Computed values

hybrid DFT (HSE06) gives substitutional As on the Si site in β-silicon nitride (charge -2, spin 1/2, about C1 symmetry, nucleus: N with 3 Si at 1.72 to 1.75 Å, 3.06 Å from the atom with the most spin) (remark: this charge is never the stable one) an isotropic ¹⁴N hyperfine coupling a of 5.79 MHz, an axial ¹⁴N hyperfine coupling b (A∥ = a + 2b) of 1.86 MHz, a quadrupole coupling eQVzz/h of ¹⁴N of -2.42 MHz, a field-gradient asymmetry η of 0.17, a net spin on the atom (in its Voronoi cell) of 0.048 electrons and a net s spin on the atom (in its PAW sphere) of 0.002 electrons.
hybrid DFT (HSE06) predicts that an interstitial Ni atom in wurtzite gallium(III) nitride (charge +2, spin 1, about C3v symmetry, nucleus: N with 4 Ga at 1.99 to 2.01 Å and 1 Ni at 2.32 Å, 2.32 Å from the atom with the most spin, mean of 3 alike) has an isotropic ¹⁴N hyperfine coupling a of 8.84 MHz, an axial ¹⁴N hyperfine coupling b (A∥ = a + 2b) of 2.10 MHz, a quadrupole coupling eQVzz/h of ¹⁴N of -0.81 MHz, a field-gradient asymmetry η of 0.40, a net spin on the atom (in its Voronoi cell) of 0.067 electrons and a net s spin on the atom (in its PAW sphere) of 0.007 electrons.